Relaxed structures from a DFT study of CH2OH adsorbed on Ir(111) precovered with 3.1 acac per nm²

They can include metastable forms and reference structures, such as a clean host or a free molecule. Learned potentials proposed many of the starting structures, and made any amorphous part.

A slab (C25H35Ir150O10), relaxed in rev-vdW-DF2 with the first 100 atoms held:
220
Lattice="13.643 0 0 -6.8215 11.8152 0 0 0 30" pbc="T T F"
Ir 1.364 0.788 6
Ir 4.093 0.788 6
Ir 6.821 0.788 6
Ir 9.55 0.788 6
Ir 12.279 0.788 6
Ir 0 3.151 6
Ir 2.729 3.151 6
Ir 5.457 3.151 6
Ir 8.186 3.151 6
Ir 10.914 3.151 6
Ir -1.364 5.514 6
Ir 1.364 5.514 6
Ir 4.093 5.514 6
Ir 6.822 5.514 6
Ir 9.55 5.514 6
Ir -2.729 7.877 6
Ir 0 7.877 6
Ir 2.729 7.877 6
Ir 5.457 7.877 6
Ir 8.186 7.877 6
Ir -4.093 10.24 6
Ir -1.364 10.24 6
Ir 1.364 10.24 6
Ir 4.093 10.24 6
Ir 6.822 10.24 6
Ir 0 0 8.228
Ir 2.729 0 8.228
Ir 5.457 0 8.228
Ir 8.186 0 8.228
Ir 10.914 0 8.228
Ir -1.364 2.363 8.228
Ir 1.364 2.363 8.228
Ir 4.093 2.363 8.228
Ir 6.822 2.363 8.228
Ir 9.55 2.363 8.228
Ir -2.729 4.726 8.228
Ir 0 4.726 8.228
Ir 2.729 4.726 8.228
Ir 5.457 4.726 8.228
Ir 8.186 4.726 8.228
Ir -4.093 7.089 8.228
Ir -1.364 7.089 8.228
Ir 1.364 7.089 8.228
Ir 4.093 7.089 8.228
Ir 6.821 7.089 8.228
Ir -5.457 9.452 8.228
Ir -2.729 9.452 8.228
Ir 0 9.452 8.228
Ir 2.729 9.452 8.228
Ir 5.457 9.452 8.228
Ir 0 1.575 10.456
Ir 2.729 1.575 10.456
Ir 5.457 1.575 10.456
Ir 8.186 1.575 10.456
Ir 10.914 1.575 10.456
Ir -1.364 3.938 10.456
Ir 1.364 3.938 10.456
Ir 4.093 3.938 10.456
Ir 6.822 3.938 10.456
Ir 9.55 3.938 10.456
Ir -2.729 6.301 10.456
Ir 0 6.301 10.456
Ir 2.729 6.301 10.456
Ir 5.457 6.301 10.456
Ir 8.186 6.301 10.456
Ir -4.093 8.665 10.456
Ir -1.364 8.665 10.456
Ir 1.364 8.665 10.456
Ir 4.093 8.665 10.456
Ir 6.821 8.665 10.456
Ir -5.457 11.027 10.456
Ir -2.729 11.027 10.456
Ir 0 11.027 10.456
Ir 2.729 11.027 10.456
Ir 5.457 11.027 10.456
Ir 1.364 0.788 12.684
Ir 4.093 0.788 12.684
Ir 6.821 0.788 12.684
Ir 9.55 0.788 12.684
Ir 12.279 0.788 12.684
Ir 0 3.151 12.684
Ir 2.729 3.151 12.684
Ir 5.457 3.151 12.684
Ir 8.186 3.151 12.684
Ir 10.914 3.151 12.684
Ir -1.364 5.514 12.684
Ir 1.364 5.514 12.684
Ir 4.093 5.514 12.684
Ir 6.822 5.514 12.684
Ir 9.55 5.514 12.684
Ir -2.729 7.877 12.684
Ir 0 7.877 12.684
Ir 2.729 7.877 12.684
Ir 5.457 7.877 12.684
Ir 8.186 7.877 12.684
Ir -4.093 10.24 12.684
Ir -1.364 10.24 12.684
Ir 1.364 10.24 12.684
Ir 4.093 10.24 12.684
Ir 6.822 10.24 12.684
Ir 2.734 0.034 14.929
Ir 5.452 0.021 14.898
Ir 8.176 0.009 14.916
Ir 13.633 0.014 14.939
Ir 1.347 2.359 14.922
Ir 4.098 2.376 14.943
Ir 6.821 2.375 14.896
Ir 9.523 2.368 14.939
Ir 12.258 2.358 14.901
Ir -0.029 4.714 14.894
Ir 2.725 4.723 14.893
Ir 5.445 4.743 14.916
Ir 8.188 4.748 14.924
Ir 10.896 4.704 14.929
Ir -4.087 7.105 14.909
Ir -1.371 7.096 14.902
Ir 1.361 7.081 14.895
Ir 4.096 7.074 14.91
Ir 6.836 7.101 14.894
Ir -0.009 9.446 14.889
Ir 2.709 9.441 14.926
Ir -5.447 9.455 14.912
Ir -2.724 9.456 14.921
Ir 5.466 9.473 14.926
Ir 4.066 11.794 14.939
Ir -0.031 6.265 17.045
Ir 4.087 8.657 17.048
Ir 8.177 1.525 17.111
Ir 0.032 1.588 17.126
Ir 2.743 1.573 17.143
Ir 10.898 1.557 17.079
Ir 1.345 3.959 17.057
Ir 4.142 3.955 17.085
Ir 6.832 3.96 17.063
Ir 9.537 3.973 17.13
Ir -2.695 6.292 17.077
Ir 5.454 6.338 17.079
Ir 8.23 6.353 17.131
Ir 1.395 8.553 17.086
Ir -4.047 8.708 17.134
Ir -5.45 11.022 17.071
Ir -0.034 11.001 17.072
Ir 2.686 10.975 17.121
Ir 5.45 11.019 17.135
Ir -2.725 11.053 17.064
Ir 5.503 1.594 17.214
Ir -1.391 3.888 17.242
Ir 2.725 6.235 17.192
Ir -1.324 8.659 17.218
Ir 6.812 8.673 17.181
O 5.609 6.841 19.033
O 0.92 8.363 19.044
O 7.677 1.433 19.117
C 11.164 1.716 19.128
O -0.16 2.081 19.13
C 6.795 3.615 19.108
C 1.675 4.167 19.1
O 4.016 4.394 19.058
C 6.65 7.74 19.117
C -0.288 9.023 19.144
C -0.034 10.543 19.107
O 2.544 1.879 19.229
C 6.45 2.103 19.151
C -1.359 2.792 19.171
O 9.196 3.959 19.247
C 2.861 5.139 19.151
C 7.957 6.875 19.166
O 2.375 10.953 19.228
O 5.315 11.303 19.225
O -4.027 8.584 19.254
H 10.247 2.06 19.628
H 6.001 4.223 19.574
H 0.813 4.639 19.58
H -0.866 11.048 19.61
C 11.657 0.484 19.805
C 1.99 2.866 19.773
C 8.086 3.813 19.812
H 7.698 5.988 19.764
C 9.035 7.611 19.807
C 1.248 10.903 19.783
H 5.066 0.739 20.184
H 3.723 6.81 20.203
H -1.319 7.439 20.178
H 5.445 9.164 20.178
C 5.539 1.721 20.31
C -1.492 3.757 20.345
H 11.134 4.166 20.345
H -0.792 4.6 20.293
C 2.866 6.131 20.296
H 1.934 6.714 20.3
C -1.091 8.506 20.32
C 6.421 8.677 20.29
H 7.191 9.46 20.35
H 4.737 2.466 20.376
H -2.031 9.063 20.417
H -3.515 6.41 21.171
C 9.437 7.271 21.213
H 6.414 8.09 21.229
H -0.5 8.616 21.249
C 11.67 0.433 21.308
H 6.106 1.722 21.26
C 1.857 2.783 21.269
H -1.324 3.222 21.299
C 8.104 3.766 21.317
H 2.957 5.581 21.254
C 1.25 11.022 21.282
H 12.649 0.815 21.643
H 1.766 1.735 21.583
H 8.063 2.705 21.617
H 1.009 3.375 21.633
H 2.022 11.727 21.613
H 10.89 1.071 21.743
H 2.777 3.202 21.712
H 9.026 4.205 21.717
H 7.22 4.264 21.741
H -3.685 8.108 21.691
H 1.493 10.027 21.694
H 4.746 11.213 21.66
H 0.268 11.323 21.664
H 8.565 6.968 21.809
